ordered Ba0.5Ca0.5O in P4/mmm; TM; excess enthalpy over a mechanical mixture of Fm-3m BaO and Fm-3m CaO 187.5 meV per atom
ordered Ba0.25Ca0.75O in Pm-3m; DFT-PBEsol (remark: doubtful: the cell and its end members may not have kept one structure); excess enthalpy over a mechanical mixture of Fm-3m BaO and Fm-3m CaO 170.7 meV per atom